formula; case; method; remark; result
parallel two-layer stack with HfSe2 (AbC) below and MgBr2 (BcA) above; stacking sequence read from the bottom up, capital letters denote anions, lattice-matched by strain; rev-vdW-DF2; not checked against measurements; "VBM energy with the top-side vacuum level set to zero -5.674 eV; energy of the conduction band bottom with the top-side vacuum level set to zero -5.066 eV"
2L GaS in the parallel AbbA BccB structure; 8 GPa out-of-plane compression, bottom-to-top site notation, anions capitalized; HSE06 on r²SCAN+rVV10 geometries; not checked against measurements; "valence band edge relative to the vacuum level above the top surface (at 0.12 of the distance from Γ to M) -6.038 eV; fraction of the VBM state localized on layer 1 from the bottom 50 %; fraction of the VBM state localized on layer 2 from the bottom 50 %; M-point conduction-band minimum (CBM) measured from the upper-surface vacuum level -3.685 eV; fraction of the CBM probability density in layer 1 from the bottom 43 %; fraction of the CBM probability density in layer 2 from the bottom 57 %"